O vacancy with added H near the interface of SiO2 on the polar faces of 4H-SiC, 2.6 Å from interface 1 on the amorphous SiO2 side, Si-face (0001) 4H-SiC/SiO2 interface by TASK (remark: one site in one model; shallow levels aren't counted; the passivant doesn't stay bonded at the defect) => favored charge state with the Fermi energy at the 4H-SiC VBM 1 e, defect charge state with the Fermi level at the conduction band edge of 4H-SiC -1 e